Computed values

According to r2SCAN ΔSCF on r2SCAN+rVV10 geometries, an O atom (bonded to 2 O, and to Zr of the surface) of intact adsorbed O3 on bare m-ZrO₂(1̄11) surface (coverage 0.75 per nm²) (remark: not checked against measurements; less sure, as electrons probably drifted into a level that the hole pulls down) has an oxygen 1s core-level binding-energy shift relative to O bonded to 2 O in gaseous O₃ of -7.21 eV and an O 1s CLS, final-state (screening) term, relative to O bonded to 2 O in gaseous O₃ of -3.27 eV.
At the HSE06 level, a vanadium atom occupying a Zn lattice site in wurtzite ZnO in P6₃mc (net spin 1 μB at charge +2 and 2 μB at charge +1) (remark: such values missed their lab check) shows a lattice relaxation energy in charge state +2, starting from the relaxed structure of charge state +1 of 1.11 eV, a mean number of phonons emitted (Huang–Rhys factor) on relaxing in charge state +2 from the charge +1 geometry of 19, an accepting-mode phonon energy ħΩ for charge state +2, along the +2/+1 configuration coordinate of 55 meV, a lattice relaxation energy in charge state +1, starting from the relaxed structure of charge state +2 of 1.16 eV, a mean number of phonons emitted (Huang–Rhys factor) on relaxing in charge state +1 from the charge +2 geometry of 21 and an accepting-mode phonon energy ħΩ for charge state +1, along the +2/+1 configuration coordinate of 53 meV.
According to r²SCAN, an O atom (bonded to 4 In; 3.13 Å from the defect) at an O vacancy holding one H (charge -1; as H on metal; the missing O was bonded to 1 In, 1 Ga and 1 Zn; nearest metals Zn at 1.5 Å, Ga at 1.8 Å, In at 2.0 Å, Ga at 2.7 Å and Zn at 3.5 Å) in amorphous In-Ga-Zn oxide (In:Ga:Zn = 2:1:1) (remark: not checked against measurements; a learned potential made the glass; the structure isn't a minimum in HSE06; it may ionize in a larger cell; metals trap two of the electrons, and in HSE06 such forms are almost never as stable as charge +1; without the cell's charged background, about 0.2 eV higher per unit of positive charge; with the core hole its sign may differ) has an initial-state O 1s core-level binding energy shift relative to the O average in the defect-free film of -0.50 eV and an O 1s binding energy shift in the initial-state approximation, relative to the same atom without the defect of -0.10 eV.
At the ωB97X-D3(BJ) level, the protolysis of V(N(CH₃)₂)4 by CH₃OH in the gas phase, giving V(N(CH₃)₂)3(CH₃O) and HN(CH₃)₂ shows a Δ‡S at 298 K and 1 bar (doublet PES, referenced to separated reactants) of -180.3 J/(mol K) and a change in zero-point energy on going from the free reactants to the doublet transition state of -0.9 kJ/mol.
At the HISS level, a Sc atom occupying a Si lattice site next to a Si vacancy defect in 4H-SiC (on the quasi-cubic site of Si and the quasi-cubic site of Si, net spin 1 μB at charge 0 and 2 μB at charge -1) (remark: the same atoms are lower as another defect; the spin is unsure; may be a broken-symmetry spin state; such values missed their lab check) shows an emission FWHM at 0 K for electron capture in charge state 0 of 0.40 eV and a luminescence band width at 0 K for capture of a hole by the defect with charge -1 of 0.47 eV.
According to r2SCAN ΔSCF on HSE06 geometries, an O atom (bonded to 2 Si at 1.60 Å with an angle of 156°; 2.9 Å from the defect's centre; 4.6 Å into the amorphous SiO2 from the other interface) at an O dangling bond (backed by one Si) with F in place of the O (charge 0; 5.4 Å into the amorphous SiO2 from the interface) in a stack of SiO₂ on (001) silicon (model 3) (remark: atoms' shifts narrowly missed their lab check; one small model of the interface) has a ΔBE (O 1s, same atom, with defect minus without) of -0.37 eV.
At the rev-vdW-DF2 on r2SCAN+rVV10 geometries level, the reaction Ti-O + NH3 → Ti-NH2 + H-O of one molecule with one Ti-O bond in amorphous SrTiO3 (at one 1.92 Å bond picked as typical, with the attacked Ti bonded to 5 O, and the leaving O to 3 Ti and 2 Sr at angles of 84°, 92°, 102° and 114° to the bond) (remark: the same calculation in r2SCAN+rVV10 missed its lab check on reaction energies; a learned potential made the glass; other bonds change too; the search is unsure in glasses with a metal; the attacked bond doesn't fully break) shows a ΔE_r with respect to the isolated gas molecule and the empty glass host (exothermic if < 0) of 1.43 eV.
At the HSE06-D3(BJ) on r2SCAN+rVV10 geometries level, a bilayer of SnSSe (Se-Sn-S from the bottom) on ZrSe2 in AbC CaB stacking (sites lettered from the bottom, anions in capitals, strained to a common lattice) (remark: not checked against measurements) shows an electrostatic potential step Δφ across the slab (vacuum above minus below) of -231.6 mV.